Computed values

Crystal; System; Functional; Remark; Transition level above valence band of monoclinic HfO2 (+1/0) [eV]
O vacancy with added NH near the interface of monoclinic HfO2(001) on amorphous SiO2; 0.2 Å from interface 1 in m-HfO2; DFT-HSE06; "one site in one model; a metastable level; this method missed its lab check"; 0.77